First-principles data

When a surface Zr atom (bonded to 6 O, and to N of the adsorbate; 1.4 Å below the adsorbate-free surface's top heavy atom; one of 2 alike) beside intact adsorbed Hf(NEtMe)4 on hydroxylated monoclinic ZrO₂(1̄11) surface (4.5 bridging OH/nm²) (coverage 0.75 per nm²) is calculated with r2SCAN ΔSCF on r2SCAN+rVV10 geometries (remark: its lab check passed, but had no case like this; at best metastable, as a reacted form is lower; a bond of the surface opens; less sure for a transition metal in a compound), the Zr 3d5/2 binding energy shift relative to the substrate peak is -0.02 eV, the initial-state part of BE(Zr 3d5/2) − BE(substrate Zr 3d5/2) is 0.06 eV and the Zr 3d5/2 core-level shift from the substrate line (final-state part only) is -0.08 eV.